* cubic SiC (3C, F-43m) with 3.12% of the carbon atoms replaced by sulfur (1.5×10²¹ cm⁻³), periodic dopants in the neutral charge state, lattice vectors of the r2SCAN-relaxed undoped host, spin-orbit effects omitted: TASK on r²SCAN geometries (remark: the same calculation in HSE06 missed its lab check) theoretical change in the band gap on doping (between the host-like band edges) -0.124 eV
* the aqueous cleavage of the Sn-N bond of Sn(OH)3-NHSn(OH)3 (a cluster model of the oxidised surface of a nitride of Sn) by HF2⁻, 3 further explicit waters, etchant at 1 mol/L, a path on which the metal first binds the new group: ωB97M-V/C-PCM//B3LYP-D4 (remark: this method missed its lab check; the change with temperature is unreliable; the metal has fewer neighbors than in many solids, so may react far more easily than its film; the metal may hold too few waters; ωB97M-V's barriers on metals are below measured ones; forms with a further bridge, which can be much lower, were left out) log10 of the Eyring rate per bond in s⁻¹ (80 °C, 1 mol/L of etchant) 2.1
* aqueous conversion of [La(C10H12N2O8)(H2O)3]⁻ (roughly capped square antiprismatic, singlet, ligand bound by 2 amine N and 4 carboxyl O) to [La(C10H12N2O8)]⁻ (octahedral, singlet, ligand bound by 2 amine N and 4 carboxyl O), balanced by liquid water; ligand, in any protonation state: ethylenediaminetetraacetate: LC-ωPBE-D3(BJ)/SMD//B3LYP-D4 with no outer waters (remark: not checked against measurements) standard Gibbs energy change at 25 °C -20.4 kJ/mol
* the gas-phase dissociative electron attachment e⁻ + AlCl2(dmp) → AlCl(dmp) + Cl⁻, dmp: 3-dimethylaminopropyl: CCSD(T)//ωB97X-D3(BJ) (remark: not checked against measurements) thermochemical threshold energy at 0 K 1.90 eV
* zinc-blende GaAs in F-43m, Ni on Ga's site, in its lowest form at each charge: HSE06 hybrid DFT change in formation energy at a hydrostatic volume change of -1.5% (charge 0) -37 meV, change in formation energy at a hydrostatic volume change of +1.5% (charge 0) 33 meV, change in formation energy at -2% biaxial strain in the (001) plane in the most favourable orientation (charge 0) -78 meV, change in formation energy at -1% strain under uniaxial stress along [110] in the most favourable orientation (charge 0) -22 meV, change in formation energy at +1% strain under uniaxial stress along [110] in the most favourable orientation (charge 0) 6 meV
* self-trapped holes (a peroxide at charge +2) in amorphous Ga-Zn oxide (Ga:Zn = 5:1), averaged over sites at the valence band maximum: HSE06 hybrid DFT (remark: a learned potential made the glass; not checked against measurements, and a related check on crystals missed) transition level below conduction band (+2/0) 2.56 eV, transition level above valence band (+2/0) 0.87 eV
* O-vacancy defect near the interface of an amorphous HfO2 film on amorphous Al2O3, within a-HfO2, 1.9 Å beyond interface 1, first shell of 3 Hf: TASK (remark: one site in one model; a metastable level in HSE06; the same calculation in HSE06 missed its lab check) transition level above valence band of amorphous HfO2 (+1/0) 3.71 eV, transition level above valence band of amorphous HfO2 (0/-1) 3.84 eV, transition level above valence band of amorphous HfO2 (-1/-2) 4.20 eV
* amorphous In-Ga-Zn oxide (In:Ga:Zn = 1:4:1), O atom (neighbours Ga at 1.80 Å (which has 4 O), Zn at 1.91 Å (4 O), In at 2.39 Å (5 O)), defect-free, quenched sample 8, 1 eV broadening, energy scale calibrated to ZnO's measured peak: LAK with a full core hole on r²SCAN geometries (remark: such values missed their lab check; a learned potential made the glass) onset of the O K-edge absorption (where the cross-section reaches 0.25 Mb) 531.52 eV, centroid of the O K-edge absorption (over 528 to 548 eV) 538.38 eV, peak energy of the O K-edge absorption (1st of 5 peaks) 533.2 eV, peak energy of the O K-edge absorption (2nd of 5 peaks) 535.9 eV, peak energy of the O K-edge absorption (3rd of 5 peaks) 538.0 eV, peak energy of the O K-edge absorption (4th of 5 peaks) 543.1 eV
* non-crystalline In-Zn oxide of metal composition In:Zn = 1:1, O atom (bonded to 4 In; 3.46 Å from the defect) at an O vacancy (charge 0; the missing O was bonded to 2 In and 2 Zn; nearest metals In at 1.7 Å, In at 2.0 Å, Zn at 2.1 Å, Zn at 2.5 Å and In at 3.6 Å): HSE06 on r²SCAN geometries (remark: such values missed their lab check; a learned potential made the glass) quadrupole coupling C_Q of ¹⁷O -2.39 MHz
* α-TeO2 in P4_12_12, no. 92, Bi_Te: r2SCAN meta-GGA distance from the Bi atom to its nearest neighbour, O (charge +1) 2.16 Å, displacement of the Bi atom from the lattice site (charge +1) 0.47 Å, distance from the Bi atom to its nearest neighbour, O (charge -1) 2.14 Å, displacement of the Bi atom from the lattice site (charge -1) 0.25 Å
* ZnEt2 adsorbed on fluorinated hexagonal La2O3(0001), with 15.0 F per nm², coverage 0.83 × 10¹⁴ cm⁻², molecular state: rev-vdW-DF2//r²SCAN+rVV10 (remark: not checked against measurements; one of several forms of this termination; the surface is metastable, as it has a lower form) adsorption energy (negative if bound) -0.50 eV
* Ge in Fd-3m, no. 227, ordered alloy with indium at a site fraction x = 1/16 on the germanium sublattice, cell formula Ge15In, SG F-43m, charge 0: GGA-PBEsol mean lattice constant a (of the host's cell) 5.733 Å
* reaction HfH(cyclo[CCHCHCHCH])(NH)Cl* → HfH(cyclo[CCHCHCHCH])(NH)* + Cl* on Hf/N-terminated HfN(100): RPBE//rev-vdW-DF2 (remark: this method puts whole depositions too far uphill) reaction energy (each species adsorbed separately) -0.48 eV
* the reaction Ir(MeCp)(cod)* → Ir(cyclo[CCH2CH2CHCHCH2CH2CH])(MeCp)* + H* on Ir(211) precovered with 1.1 (MeCp) per nm², 1.82 nm² cell, cod: 1,5-cyclooctadiene: harmonic transition-state theory on r²SCAN+rVV10//rev-vdW-DF2 (remark: the same calculation in rev-vdW-DF2 missed its lab check on clean surfaces' barriers; may be too fast, as any rise to the separated fragments isn't counted) log10 of the reaction probability per collision from the gas (300 °C, if the layer doesn't block it) 0.0
* amorphous form of In2O3, O atom (bonded to 3 In at 2.03 to 2.24 Å), sample 6, generated by quenching, no defect introduced: LAK on r²SCAN geometries (remark: such values missed their lab check; a learned potential made the glass) quadrupole coupling C_Q of ¹⁷O -4.77 MHz
* β-Ga2O3, Mg_Ga–Fe_Ga pair, charge -1, spin 5/2, on the Ga site with 6 O at a mean 2.00 Å and the Ga site with 6 O at a mean 2.00 Å, about C1 symmetry, nucleus: O with 2 Ga at 1.83 to 1.93 Å and 1 Fe at 1.99 Å, 1.99 Å from the atom with the most spin: PBEsol on HSE06 geometries isotropic ¹⁷O hyperfine coupling a -13.4 MHz, axial ¹⁷O hyperfine coupling b (A∥ = a + 2b) -2.19 MHz, quadrupole coupling eQVzz/h of ¹⁷O 4.04 MHz, net spin on the atom (in its Voronoi cell) 0.152 electrons
* wurtzite Al0.67Sc0.33N(0001) capacitor with short-circuited Mo(110) electrodes, 8 cation planes thick, ordered alloy with zigzag chains of the rarer cation, bcc Mo strained to fit the film, single domain, with 1/3 O added for each outermost cation at its top interface: r²SCAN+rVV10 (remark: not checked against measurements; an interface reacted; such voltages were far off in lab checks, mostly with the wrong sign) built-in voltage (top electron barrier minus bottom, at zero displacement field) 0.14 V
* baddeleyite-type HfO2, Zr_Hf–La_Hf pair, charge +2, spin 3/2, about C1 symmetry, nucleus: Zr with 7 O at 2.05 to 2.19 Å, part of the defect, 7.86 Å from the atom with the most spin: DD-PBE0 on HSE06 geometries (remark: the isotropic part lacks core polarization) axial ⁹¹Zr hyperfine coupling b (A∥ = a + 2b) -0.23 MHz
* vacant O site near the interface of orthorhombic-phase Hf0.5Zr0.5O2(100) on amorphous Al2O3, 5.9 Å into the orthorhombic Hf0.5Zr0.5O2 from interface 1, total charge +1, reaction: H in the O vacancy → the vacancy + H on a nearby anion: r2SCAN meta-GGA (remark: one path at one site in one model; the end is hardly a minimum; not checked against measurements) reverse barrier 0.03 eV, reaction energy (final less initial state) 2.90 eV
* Al1 Ga1 Sb2 in P-4m2, no. 115, C_Al, alloy with ordered site occupancies: r²SCAN+rVV10 with HSE06 band edges (remark: a charge may not be stable; this method missed its lab check) lowest stable charge -1 e
* amorphous InGaZnO4 with a surface OH density of 6.9 nm⁻², band of the Ti-O stretch of OH bonded to Ga and Ti (mixed with the Ga-O stretch of O bonded to Ga and Ti; one mode per cell) at the reacting site after the step O-H* + TiCl4 → O-TiCl3* + HCl, in-plane cell area of 1.2 nm²: GGA-PBEsol (remark: such values missed their lab check in r2SCAN+rVV10; one small patch, and a learned potential made the glass; the product may have lower forms) harmonic wavenumber 488 cm-1
* SiH3CH3 adsorbed on Si-terminated tetragonal WSi2(112) precovered with 12.9 O per nm², 1.24 nm² cell: optB88-vdW//rev-vdW-DF2 (remark: the same calculation in rev-vdW-DF2 missed its lab check on clean surfaces; the surface itself rearranges; may include a further rebuilding of the surface; it binds differently on the clean surface) change in adsorption energy from the clean surface (positive if weaker) -0.31 eV
* non-crystalline In-Ga oxide of metal composition In:Ga = 1:1, Ga atom (bonded to 4 O at 1.83 to 1.87 Å), sample 5, generated by quenching, no defect introduced: r²SCAN with semicore states (remark: such values missed their lab check; a learned potential made the glass; the sign means little, as η is near 1) quadrupole coupling C_Q of ⁷¹Ga -9.7 MHz
* gaseous GeF2Cl, name: chlorodifluorogermyl radical: binary-encounter-Bethe (BEB) theory on G0W0 levels//ωB97X-D3(BJ) (remark: not checked against measurements) electron-impact ionization rate coefficient (Maxwellian electrons, kT = 2 eV) 8e-17 m³/s, electron-impact ionization rate coefficient (Maxwellian electrons, kT = 3 eV) 8.9e-16 m³/s, electron-impact ionization rate coefficient (Maxwellian electrons, kT = 5 eV) 7.5e-15 m³/s, electron-impact ionization rate coefficient (Maxwellian electrons, kT = 10 eV) 4.7e-14 m³/s
* diffusion of the pair of substitutional Cu and a vacancy on Al sites in bulk Al3Sc: r2SCAN meta-GGA (remark: this method missed its lab check) migration barrier 1.15 eV
* unfunctionalized TiN(100), ordered monolayer of the amine C10H6F17N (R-NH2 → RNH2*, R = 1H,1H,2H,2H-perfluorodecyl), 2.8 × 10¹⁴ molecules/cm², 1 per cell: optB88-vdW on rev-vdW-DF2 geometries (remark: this kind of calculation missed its lab check; such changes were mostly too negative; noisy by about 0.05 eV) change in work function on coating -0.30 eV
* diamond cubic Si in Fd-3m, interstitial Be, charge +1, spin 1/2, about D3d symmetry, nucleus: Si with 4 Si at 2.35 to 2.36 Å, 3.56 Å from the atom with the most spin, mean of 2 alike: PBEsol on HSE06 geometries net spin on the atom (in its Voronoi cell) 0.013 electrons
* amorphous indium gallium zinc oxide with an atomic ratio of In:Ga:Zn = 3:2:1, Ga atom (with a share of the trapped electrons; neighbours O at 1.88, 1.91 and 1.94 Å; nearest metal Ga at 2.38 Å; 1.73 Å from the defect) at an O vacancy holding one H (charge -1; as H on metal; the missing O was bonded to 2 In and 2 Ga; nearest metals Ga at 1.6 Å, Ga at 1.7 Å, In at 2.5 Å, In at 2.9 Å and In at 3.5 Å): HSE06 on r²SCAN geometries (remark: such values missed their lab check; a learned potential made the glass; metals trap two of the electrons, and in HSE06 such forms are almost never as stable as charge +1; includes a lasting rearrangement of the glass; the sign means little, as η is near 1) quadrupole coupling C_Q of ⁷¹Ga 24.2 MHz, field-gradient asymmetry η 0.98
* Al2O3/As-terminated In0.5Ga0.5As(001), added F atom (bonded to 1 Al at 1.77 Å; 0.5 Å into the amorphous Al2O3 from the interface) at an As dangling bond (backed by one Al, one Ga and one In) with added F (charge -2; 0.1 Å into the In0.5Ga0.5As from the interface) in a stack: r²SCAN ΔSCF on HSE06 geometries (remark: atoms' shifts narrowly missed their lab check; one small model of the interface; the alloy is an ordered stand-in; the passivant doesn't stay bonded at the defect; the defect has rebonded away from its first site) core-level F 1s binding energy (from the valence band maximum of In0.5Ga0.5As, calibrated to one measured line) 684.71 eV
* Ni3 Si1 in Pm-3m, no. 221, interstitial Ar (Ar_i) diffusion, Ar kicks out a host Si in its rest configuration, highest-energy saddle point for 3D diffusion, 9×Ni and 4×Si around Ar, displaced host Ni: r2SCAN meta-GGA Bader charge of Ar -0.20 e, Bader volume of Ar 12.8 Å³
* C in Fd-3m, Mg on C's site, net spin 2 μB at charge 0 and 1 μB at charge -1: HISS (remark: such values missed their lab check) vertical emission energy if radiative (electron capture at charge 0) 3.44 eV, vertical photoionization energy (electron release from charge -1) 3.82 eV, vertical emission energy if radiative (hole capture at charge -1) 2.20 eV, vertical photoionization energy (hole release from charge 0) 2.58 eV
* amorphous In-Ga-Zn oxide (In:Ga:Zn = 1:2:1), In atom (bonded to 6 O; 3.04 Å from the defect) at interstitial H (charge +1; as a hydroxyl; nearest metals Ga at 2.4 Å, Ga at 2.5 Å, In at 2.6 Å, Ga at 2.7 Å and In at 3.0 Å): r2SCAN meta-GGA (remark: not checked against measurements; a learned potential made the glass; without the cell's charged background, about 0.2 eV higher per unit of positive charge; with the core hole its sign may differ) initial-state In 1s binding-energy shift (relative to its element's mean in the defect-free film) -0.15 eV, initial-state In 1s binding-energy shift (relative to the same atom without the defect) 0.10 eV